Simulation summary

Within PET-OMat-S (machine-learned potential), TaTiGe2Si2(110) in F222 (4.2 Å film) is found to have a surface energy per unit area of 1.20 J/m².

The (010) surface of PdNiSi2 in Pmn21 (16.1 Å film) was studied in PBEsol, where its surface energy per unit area equals 1.96 J/m².